Simulation summary

Within DFT (r2SCAN), an O atom (bonded to 3 Ga; 2.89 Å from the defect) (the higher in shift of 2 such) at interstitial H (charge -1; as a hydroxyl; nearest metals Ga at 2.3 Å, Zn at 2.4 Å, Ga at 2.6 Å, Ga at 3.1 Å and Zn at 3.2 Å) in a-GaZnO (Ga:Zn = 5:1) (remark: not checked against measurements; a learned potential made the glass; metals trap two of the electrons; without the cell's charged background, about 0.2 eV higher per unit of positive charge; with the core hole its sign may differ) is found to have an initial-state O 1s binding-energy shift (relative to its element's mean in the defect-free film) of 0.22 eV and an initial-state O 1s binding-energy shift (relative to the same atom without the defect) of -0.23 eV.
Within DFT (r2SCAN), an O atom (bonded to 2 In and 1 Ga; 3.08 Å from the defect) at an O vacancy (charge +2; the missing O was bonded to 1 In and 3 Zn; nearest metals Zn at 1.8 Å, Zn at 2.0 Å, Zn at 2.2 Å, In at 2.4 Å and Ga at 3.5 Å) in amorphous In-Ga-Zn oxide (In:Ga:Zn = 1:1:4) (remark: not checked against measurements; a learned potential made the glass; without the cell's charged background, about 0.2 eV higher per unit of positive charge; with the core hole its sign may differ) is found to have an initial-state O 1s binding-energy shift (relative to its element's mean in the defect-free film) of -0.42 eV and an initial-state O 1s binding-energy shift (relative to the same atom without the defect) of -0.01 eV.
An O atom (bonded to 3 Ga; 3.88 Å from the defect) at an O vacancy holding one H (charge -1; as H on metal; the missing O was bonded to 1 In and 3 Ga; nearest metals Ga at 1.4 Å, Ga at 2.0 Å, Ga at 2.3 Å, In at 3.1 Å and Ga at 3.3 Å) in a-InGaO (In:Ga = 1:2) was studied in DFT (r2SCAN) (remark: not checked against measurements; a learned potential made the glass; metals trap two of the electrons, and in HSE06 such forms are almost never as stable as charge +1; without the cell's charged background, about 0.2 eV higher per unit of positive charge; with the core hole its sign may differ), where its initial-state O 1s binding-energy shift (relative to its element's mean in the defect-free film) equals -0.18 eV and its initial-state O 1s binding-energy shift (relative to the same atom without the defect) equals -0.10 eV.
An O atom (bonded to 3 In; 2.75 Å from the defect) at an O vacancy holding two H (charge +2; as one H on metal and a hydroxyl; the missing O was bonded to 4 In; nearest metals In at 2.1 Å, In at 2.1 Å, In at 2.4 Å, In at 2.6 Å and In at 3.5 Å) in In<sub>2</sub>O<sub>3</sub> in the amorphous phase was studied in DFT (r2SCAN) (remark: not checked against measurements; a learned potential made the glass; without the cell's charged background, about 0.2 eV higher per unit of positive charge; with the core hole its sign may differ), where its initial-state O 1s binding-energy shift (relative to its element's mean in the defect-free film) equals -0.23 eV and its initial-state O 1s binding-energy shift (relative to the same atom without the defect) equals 0.20 eV.
An O atom (bonded to 3 Ga; 3.62 Å from the defect) at interstitial H (charge +1; as a hydroxyl; nearest metals Ga at 2.4 Å, Ga at 2.4 Å, Ga at 2.5 Å, Ga at 2.5 Å and Ga at 2.6 Å) in amorphous Ga2O3 was studied in DFT (r2SCAN) (remark: not checked against measurements; a learned potential made the glass; without the cell's charged background, about 0.2 eV higher per unit of positive charge; with the core hole its sign may differ), where its initial-state O 1s binding-energy shift (relative to its element's mean in the defect-free film) equals 0.35 eV and its initial-state O 1s binding-energy shift (relative to the same atom without the defect) equals 0.16 eV.
Within DFT (r2SCAN), an O atom (of a hydroxyl; neighbours Zn at 1.95 Å (which has 4 O), Zn at 2.03 Å (4 O); H at 0.967 Å; 0.97 Å from the defect) at interstitial H (charge -1; as a hydroxyl; nearest metals Zn at 2.5 Å, Zn at 2.5 Å, Zn at 3.3 Å, Zn at 3.4 Å and Zn at 3.6 Å) in a-GaZnO (Ga:Zn = 1:5) (remark: not checked against measurements; a learned potential made the glass; it may ionize in a larger cell; metals trap two of the electrons, and in HSE06 such forms are almost never as stable as charge +1; without the cell's charged background, about 0.2 eV higher per unit of positive charge; with the core hole its sign may differ) is found to have an initial-state O 1s binding-energy shift (relative to its element's mean in the defect-free film) of 0.00 eV and an initial-state O 1s binding-energy shift (relative to the same atom without the defect) of 0.24 eV.
An O atom (bonded to 2 Ga and 1 Zn; 2.96 Å from the defect) at an O vacancy holding two H (charge 0; as two H on metals; the missing O was bonded to 2 Ga and 1 Zn; nearest metals Ga at 1.8 Å, Zn at 2.0 Å, Zn at 3.0 Å, Zn at 3.1 Å and Ga at 3.2 Å) in amorphous Ga-Zn oxide (Ga:Zn = 1:1) was studied in DFT (r2SCAN) (remark: not checked against measurements; a learned potential made the glass; includes a lasting rearrangement of the glass; with the core hole its sign may differ), where its initial-state O 1s binding-energy shift (relative to its element's mean in the defect-free film) equals 0.08 eV and its initial-state O 1s binding-energy shift (relative to the same atom without the defect) equals -0.09 eV.
An O atom (bonded to 4 Zn; 3.09 Å from the defect) at an O vacancy (charge +2; the missing O was bonded to 1 Ga and 2 Zn; nearest metals Zn at 1.9 Å, Ga at 2.2 Å, Zn at 2.6 Å, Ga at 3.2 Å and Ga at 3.9 Å) in amorphous Ga-Zn oxide (Ga:Zn = 1:2) was studied in DFT (r2SCAN) (remark: not checked against measurements; a learned potential made the glass; includes a lasting rearrangement of the glass; without the cell's charged background, about 0.2 eV higher per unit of positive charge; with the core hole its sign may differ), where its initial-state O 1s binding-energy shift (relative to its element's mean in the defect-free film) equals -0.76 eV and its initial-state O 1s binding-energy shift (relative to the same atom without the defect) equals 0.15 eV.
Within DFT (r2SCAN), an O atom (bonded to 2 In and 1 Ga; 2.69 Å from the defect) at an O vacancy holding one H (charge -1; as H on metal; the missing O was bonded to 1 In and 2 Ga; nearest metals In at 1.7 Å, Ga at 1.9 Å, Ga at 1.9 Å, Ga at 3.2 Å and Ga at 3.6 Å) in non-crystalline In–Ga–Zn oxide with [In]:[Ga]:[Zn] = 1:4:1 (remark: not checked against measurements; a learned potential made the glass; metals trap two of the electrons, and in HSE06 such forms are almost never as stable as charge +1; without the cell's charged background, about 0.2 eV higher per unit of positive charge; with the core hole its sign may differ) is found to have an initial-state O 1s binding-energy shift (relative to its element's mean in the defect-free film) of -0.31 eV and an initial-state O 1s binding-energy shift (relative to the same atom without the defect) of -0.18 eV.
An O atom (bonded to 4 In; 3.57 Å from the defect) at an O vacancy (charge 0; the missing O was bonded to 3 In and 1 Ga; nearest metals Ga at 1.5 Å, In at 2.2 Å, In at 2.2 Å, In at 2.8 Å and In at 3.6 Å) in non-crystalline In–Ga–Zn oxide with [In]:[Ga]:[Zn] = 10:1:1 was studied in DFT (r2SCAN) (remark: not checked against measurements; a learned potential made the glass; the structure isn't a minimum in HSE06; includes a lasting rearrangement of the glass; with the core hole its sign may differ), where its initial-state O 1s binding-energy shift (relative to its element's mean in the defect-free film) equals 0.06 eV and its initial-state O 1s binding-energy shift (relative to the same atom without the defect) equals 0.11 eV.
Within DFT (r2SCAN), an O atom (bonded to 1 Ga and 2 Zn; 2.96 Å from the defect) at an O vacancy (charge 0; the missing O was bonded to 1 Ga and 3 Zn; nearest metals Zn at 1.7 Å, Zn at 1.7 Å, Zn at 1.9 Å, Ga at 2.1 Å and Ga at 3.3 Å) in non-crystalline In–Ga–Zn oxide with [In]:[Ga]:[Zn] = 1:3:6 (remark: not checked against measurements; a learned potential made the glass; with the core hole its sign may differ) is found to have an initial-state O 1s binding-energy shift (relative to its element's mean in the defect-free film) of -0.37 eV and an initial-state O 1s binding-energy shift (relative to the same atom without the defect) of 0.01 eV.
Within DFT (r2SCAN), an O atom (bonded to 3 In and 1 Zn; 3.11 Å from the defect) at interstitial H (charge -1; as H on metal; nearest metals Zn at 1.6 Å, Zn at 2.4 Å, In at 2.7 Å, In at 3.3 Å and In at 3.4 Å) in a-InZnO (In:Zn = 2:1) (remark: not checked against measurements; a learned potential made the glass; usually not the lowest form at this charge; without the cell's charged background, about 0.2 eV higher per unit of positive charge; with the core hole its sign may differ) is found to have an initial-state O 1s binding-energy shift (relative to its element's mean in the defect-free film) of -0.08 eV and an initial-state O 1s binding-energy shift (relative to the same atom without the defect) of -0.09 eV.
Within DFT (r2SCAN), an O atom (bonded to 2 In, 1 Ga and 1 Zn; 3.40 Å from the defect) at an O vacancy holding one H (charge +1; as H on metal; the missing O was bonded to 2 In, 1 Ga and 1 Zn; nearest metals Ga at 1.6 Å, Zn at 2.1 Å, In at 2.4 Å, In at 2.5 Å and Ga at 3.2 Å) in amorphous In-Ga-Zn oxide (In:Ga:Zn = 4:1:1) (remark: not checked against measurements; a learned potential made the glass; without the cell's charged background, about 0.2 eV higher per unit of positive charge; with the core hole its sign may differ) is found to have an initial-state O 1s binding-energy shift (relative to its element's mean in the defect-free film) of 0.68 eV and an initial-state O 1s binding-energy shift (relative to the same atom without the defect) of 0.13 eV.
Within DFT (r2SCAN), an O atom (bonded to 2 Ga and 1 Zn; to 1 In, 2 Ga and 1 Zn without the defect; 2.84 Å from the defect) at interstitial H (charge +1; as a hydroxyl; nearest metals Ga at 2.5 Å, Zn at 2.5 Å, Zn at 2.6 Å, In at 2.8 Å and Ga at 3.0 Å) in amorphous In-Ga-Zn oxide (In:Ga:Zn = 1:2:1) (remark: not checked against measurements; a learned potential made the glass; without the cell's charged background, about 0.2 eV higher per unit of positive charge; with the core hole its sign may differ) is found to have an initial-state O 1s binding-energy shift (relative to its element's mean in the defect-free film) of 0.41 eV and an initial-state O 1s binding-energy shift (relative to the same atom without the defect) of -0.39 eV.
An O atom (bonded to 2 In and 1 Ga; 3.80 Å from the defect) at an O vacancy holding one H (charge +1; as H on metal; the missing O was bonded to 2 In and 1 Ga; nearest metals Ga at 1.9 Å, In at 2.1 Å, In at 2.2 Å, In at 3.4 Å and In at 3.6 Å) in a-InGaO (In:Ga = 2:1) was studied in DFT (r2SCAN) (remark: not checked against measurements; a learned potential made the glass; without the cell's charged background, about 0.2 eV higher per unit of positive charge; with the core hole its sign may differ), where its initial-state O 1s binding-energy shift (relative to its element's mean in the defect-free film) equals -0.43 eV and its initial-state O 1s binding-energy shift (relative to the same atom without the defect) equals 0.02 eV.
Within DFT (r2SCAN), an O atom (bonded to 2 In and 1 Zn; 3.20 Å from the defect) at an O vacancy (charge +2; the missing O was bonded to 4 Zn; nearest metals Zn at 1.8 Å, Zn at 1.9 Å, Zn at 2.0 Å, Zn at 2.1 Å and Zn at 3.0 Å) in a-InZnO (In:Zn = 1:3) (remark: not checked against measurements; a learned potential made the glass; without the cell's charged background, about 0.2 eV higher per unit of positive charge; with the core hole its sign may differ) is found to have an initial-state O 1s binding-energy shift (relative to its element's mean in the defect-free film) of -0.04 eV and an initial-state O 1s binding-energy shift (relative to the same atom without the defect) of 0.08 eV.
An O atom (bonded to 1 In and 3 Zn; 2.59 Å from the defect) at interstitial H (charge -1; as H on metal; nearest metals In at 1.8 Å, Zn at 1.8 Å, Zn at 2.8 Å, Zn at 2.9 Å and Zn at 3.0 Å) in a-InZnO (In:Zn = 1:5) was studied in DFT (r2SCAN) (remark: not checked against measurements; a learned potential made the glass; usually not the lowest form at this charge; without the cell's charged background, about 0.2 eV higher per unit of positive charge; with the core hole its sign may differ), where its initial-state O 1s binding-energy shift (relative to its element's mean in the defect-free film) equals -0.34 eV and its initial-state O 1s binding-energy shift (relative to the same atom without the defect) equals -0.15 eV.
An O atom (bonded to 2 Ga and 2 Zn; 3.01 Å from the defect) at an O vacancy holding one H (charge -1; as H on metal; the missing O was bonded to 2 Ga and 1 Zn; nearest metals Ga at 1.5 Å, Ga at 1.6 Å, Zn at 2.0 Å, Ga at 3.5 Å and Zn at 3.5 Å) in non-crystalline In–Ga–Zn oxide with [In]:[Ga]:[Zn] = 1:3:2 was studied in DFT (r2SCAN) (remark: not checked against measurements; a learned potential made the glass; metals trap two of the electrons, and in HSE06 such forms are almost never as stable as charge +1; without the cell's charged background, about 0.2 eV higher per unit of positive charge; with the core hole its sign may differ), where its initial-state O 1s binding-energy shift (relative to its element's mean in the defect-free film) equals 0.07 eV and its initial-state O 1s binding-energy shift (relative to the same atom without the defect) equals -0.20 eV.
Within DFT (r2SCAN), an O atom (bonded to 1 In and 2 Zn; to 2 In and 2 Zn without the defect; 2.50 Å from the defect) at an O vacancy (charge +2; the missing O was bonded to 1 Ga and 3 Zn; nearest metals Zn at 2.3 Å, Zn at 2.4 Å, Zn at 2.6 Å, Ga at 3.0 Å and Zn at 3.4 Å) in non-crystalline In–Ga–Zn oxide with [In]:[Ga]:[Zn] = 2:1:3 (remark: not checked against measurements; a learned potential made the glass; without the cell's charged background, about 0.2 eV higher per unit of positive charge; with the core hole its sign may differ) is found to have an initial-state O 1s binding-energy shift (relative to its element's mean in the defect-free film) of -0.54 eV and an initial-state O 1s binding-energy shift (relative to the same atom without the defect) of -0.20 eV.
An O atom (bonded to 2 Ga and 1 Zn; to 2 In and 1 Ga without the defect; 1.74 Å from the defect) at an O vacancy holding one H (charge +1; as H on metal; the missing O was bonded to 2 Ga and 1 Zn; nearest metals Ga at 1.7 Å, Ga at 1.7 Å, Zn at 2.6 Å, Ga at 3.5 Å and Zn at 3.5 Å) in non-crystalline In–Ga–Zn oxide with [In]:[Ga]:[Zn] = 2:3:1 was studied in DFT (r2SCAN) (remark: not checked against measurements; a learned potential made the glass; includes a lasting rearrangement of the glass; without the cell's charged background, about 0.2 eV higher per unit of positive charge; with the core hole its sign may differ), where its initial-state O 1s binding-energy shift (relative to its element's mean in the defect-free film) equals 0.08 eV and its initial-state O 1s binding-energy shift (relative to the same atom without the defect) equals 0.25 eV.
Within DFT (r2SCAN), an O atom (bonded to 2 In and 1 Ga; 2.63 Å from the defect) at interstitial H (charge +1; as a hydroxyl; nearest metals Zn at 2.5 Å, Zn at 2.6 Å, In at 2.8 Å, In at 2.8 Å and In at 3.2 Å) in amorphous In-Ga-Zn oxide (In:Ga:Zn = 2:1:2) (remark: not checked against measurements; a learned potential made the glass; includes a lasting rearrangement of the glass; without the cell's charged background, about 0.2 eV higher per unit of positive charge; with the core hole its sign may differ) is found to have an initial-state O 1s binding-energy shift (relative to its element's mean in the defect-free film) of 0.10 eV and an initial-state O 1s binding-energy shift (relative to the same atom without the defect) of 0.03 eV.
An O atom (bonded to 3 Ga; 2.81 Å from the defect) at an O vacancy holding one H (charge -1; as H on metal; the missing O was bonded to 4 Ga; nearest metals Ga at 1.4 Å, Ga at 1.8 Å, Ga at 2.3 Å, Ga at 2.5 Å and Ga at 3.3 Å) in amorphous In-Ga oxide (In:Ga = 1:5) was studied in DFT (r2SCAN) (remark: not checked against measurements; a learned potential made the glass; it may ionize in a larger cell; metals trap two of the electrons, and in HSE06 such forms are almost never as stable as charge +1; without the cell's charged background, about 0.2 eV higher per unit of positive charge; with the core hole its sign may differ), where its initial-state O 1s binding-energy shift (relative to its element's mean in the defect-free film) equals -0.66 eV and its initial-state O 1s binding-energy shift (relative to the same atom without the defect) equals -0.18 eV.
Within DFT (r2SCAN), an O atom (bonded to 1 In and 2 Zn; 3.27 Å from the defect) at an O vacancy holding one H (charge +1; as H on metal; the missing O was bonded to 1 In and 2 Zn; nearest metals Zn at 1.8 Å, Zn at 1.9 Å, In at 2.4 Å, In at 3.4 Å and Zn at 3.5 Å) in amorphous In-Zn oxide (In:Zn = 1:1) (remark: not checked against measurements; a learned potential made the glass; without the cell's charged background, about 0.2 eV higher per unit of positive charge; with the core hole its sign may differ) is found to have an initial-state O 1s binding-energy shift (relative to its element's mean in the defect-free film) of -0.23 eV and an initial-state O 1s binding-energy shift (relative to the same atom without the defect) of -0.02 eV.
Within DFT (r2SCAN), an O atom (of a hydroxyl; neighbours Zn at 2.10 Å (which has 5 O), In at 2.16 Å (6 O), In at 2.23 Å (5 O); H at 0.977 Å; 0.98 Å from the defect) at interstitial H (charge +1; as a hydroxyl; nearest metals Zn at 2.4 Å, Zn at 2.5 Å, Zn at 2.5 Å, In at 2.6 Å and In at 2.7 Å) in non-crystalline In–Ga–Zn oxide with [In]:[Ga]:[Zn] = 5:1:3 (remark: not checked against measurements; a learned potential made the glass; the structure isn't a minimum in HSE06; includes a lasting rearrangement of the glass; without the cell's charged background, about 0.2 eV higher per unit of positive charge; with the core hole its sign may differ) is found to have an initial-state O 1s binding-energy shift (relative to its element's mean in the defect-free film) of 0.94 eV and an initial-state O 1s binding-energy shift (relative to the same atom without the defect) of 0.96 eV.
An O atom (bonded to 2 In and 1 Ga; 2.47 Å from the defect) at an O vacancy with one H 2.5 Å away (charge -1; as H on metal; the missing O was bonded to 3 In; the metals nearest to the vacant site are In at 1.9 Å, In at 2.2 Å, In at 2.4 Å, In at 2.5 Å and Ga at 3.6 Å) in amorphous In-Ga-Zn oxide (In:Ga:Zn = 5:1:6) was studied in DFT (r2SCAN) (remark: not checked against measurements; a learned potential made the glass; it may ionize in a larger cell; metals trap two of the electrons, and in HSE06 such forms are almost never as stable as charge +1; includes a lasting rearrangement of the glass; without the cell's charged background, about 0.2 eV higher per unit of positive charge; with the core hole its sign may differ), where its initial-state O 1s binding-energy shift (relative to its element's mean in the defect-free film) equals -0.18 eV and its initial-state O 1s binding-energy shift (relative to the same atom without the defect) equals 0.08 eV.
Within DFT (r2SCAN), an O atom (bonded to 1 In and 2 Zn; 2.64 Å from the defect) at interstitial H (charge -1; as H on metal; nearest metals Ga at 1.7 Å, In at 1.9 Å, Zn at 2.8 Å, Zn at 2.9 Å and Zn at 3.2 Å) in amorphous In-Ga-Zn oxide (In:Ga:Zn = 1:1:2) (remark: not checked against measurements; a learned potential made the glass; usually not the lowest form at this charge; without the cell's charged background, about 0.2 eV higher per unit of positive charge; with the core hole its sign may differ) is found to have an initial-state O 1s binding-energy shift (relative to its element's mean in the defect-free film) of -1.17 eV and an initial-state O 1s binding-energy shift (relative to the same atom without the defect) of -0.51 eV.
Within DFT (r2SCAN), an O atom (bonded to 3 In and 1 Ga; 3.47 Å from the defect) at an O vacancy holding one H (charge -1; as H on metal; the missing O was bonded to 4 In; nearest metals In at 1.7 Å, In at 2.3 Å, In at 2.4 Å, In at 2.7 Å and In at 3.2 Å) in a-InGaO (In:Ga = 3:1) (remark: not checked against measurements; a learned potential made the glass; it may ionize in a larger cell; metals trap two of the electrons, and in HSE06 such forms are almost never as stable as charge +1; without the cell's charged background, about 0.2 eV higher per unit of positive charge; with the core hole its sign may differ) is found to have an initial-state O 1s binding-energy shift (relative to its element's mean in the defect-free film) of 0.26 eV and an initial-state O 1s binding-energy shift (relative to the same atom without the defect) of 0.21 eV.
An O atom (bonded to 2 In, 1 Ga and 1 Zn; 3.97 Å from the defect) at interstitial H (charge -1; as a hydroxyl; nearest metals In at 2.6 Å, In at 2.6 Å, Ga at 2.7 Å, In at 2.7 Å and Ga at 3.0 Å) in amorphous In-Ga-Zn oxide (In:Ga:Zn = 3:2:1) was studied in DFT (r2SCAN) (remark: not checked against measurements; a learned potential made the glass; it may ionize in a larger cell; metals trap two of the electrons, and in HSE06 such forms are almost never as stable as charge +1; without the cell's charged background, about 0.2 eV higher per unit of positive charge; with the core hole its sign may differ), where its initial-state O 1s binding-energy shift (relative to its element's mean in the defect-free film) equals -0.24 eV and its initial-state O 1s binding-energy shift (relative to the same atom without the defect) equals -0.05 eV.
An O atom (neighbours Ga at 1.85 Å (which has 4 O), Ga at 1.98 Å (5 O), In at 2.25 Å (5 O); 2.39 Å from the defect) at an O vacancy (charge +2; the missing O was bonded to 2 Ga and 1 Zn; nearest metals Zn at 2.1 Å, Ga at 2.4 Å, Zn at 2.9 Å, Ga at 2.9 Å and In at 3.1 Å) in InGaZnO<sub>4</sub> in the amorphous phase was studied in DFT (r2SCAN) (remark: not checked against measurements; a learned potential made the glass; without the cell's charged background, about 0.2 eV higher per unit of positive charge; with the core hole its sign may differ), where its initial-state O 1s binding-energy shift (relative to its element's mean in the defect-free film) equals 0.20 eV and its initial-state O 1s binding-energy shift (relative to the same atom without the defect) equals 0.49 eV.
Within DFT (r2SCAN), an O atom (bonded to 2 In and 1 Ga; 2.55 Å from the defect) at an O vacancy holding one H (charge -1; as H on metal; the missing O was bonded to 2 In and 1 Ga; nearest metals In at 1.8 Å, In at 1.8 Å, Ga at 2.1 Å, In at 3.1 Å and Ga at 3.2 Å) in non-crystalline In–Ga–Zn oxide with [In]:[Ga]:[Zn] = 4:2:3 (remark: not checked against measurements; a learned potential made the glass; it may ionize in a larger cell; metals trap two of the electrons, and in HSE06 such forms are almost never as stable as charge +1; without the cell's charged background, about 0.2 eV higher per unit of positive charge; with the core hole its sign may differ) is found to have an initial-state O 1s binding-energy shift (relative to its element's mean in the defect-free film) of -0.44 eV and an initial-state O 1s binding-energy shift (relative to the same atom without the defect) of 0.06 eV.
An O atom (neighbours Ga at 1.83 Å (which has 4 O), Ga at 1.87 Å (5 O), Zn at 1.98 Å (4 O)) in a-GaZnO (Ga:Zn = 2:1) (quenched structure 3, no defects) was studied in DFT (r2SCAN) (remark: not checked against measurements; a learned potential made the glass), where its initial-state O 1s binding-energy shift (relative to its element's mean in the defect-free film) equals 0.05 eV.
Within DFT (r2SCAN), an O atom (bonded to 3 In and 1 Zn; 2.79 Å from the defect) at an O vacancy with one H 2.9 Å away (charge -1; as H on metal; the missing O was bonded to 2 In, 1 Ga and 1 Zn; the metals nearest to the vacant site are In at 1.4 Å, Ga at 1.7 Å, In at 2.5 Å, Zn at 2.5 Å and In at 3.6 Å) in non-crystalline In–Ga–Zn oxide with [In]:[Ga]:[Zn] = 3:1:1 (remark: not checked against measurements; a learned potential made the glass; metals trap two of the electrons, and in HSE06 such forms are almost never as stable as charge +1; without the cell's charged background, about 0.2 eV higher per unit of positive charge; with the core hole its sign may differ) is found to have an initial-state O 1s binding-energy shift (relative to its element's mean in the defect-free film) of -0.06 eV and an initial-state O 1s binding-energy shift (relative to the same atom without the defect) of -0.20 eV.